DFT results

With r2SCAN, we obtain for Cs2K5Au3 (Cmc21) a crystal density of 3.82 g/cc, an E_hull (compound itself excluded from the hull) of 43 meV/atom, a crystal binding energy relative to isolated atoms of 1.77 eV atom⁻¹ and a DOS at EF of 0.61 per eV per atom.
With r2SCAN, we obtain for ilmenite-type LiNbO3 (R-3) (gap: HSE06, wavelength: 589, thickness: 500) a calculated Kane energy at the minimum direct band gap of 0.12 eV.
Calculations on CsCl-type TmCd (Pm-3m) with r2SCAN yield a bulk modulus B of 67 GPa.
Calculations on Sr2OI2 (Ibam) with HSE06 yield a calculated minimum direct energy gap of 4.44 eV and a calculated band gap in the presence of spin-orbit coupling of 4.19 eV.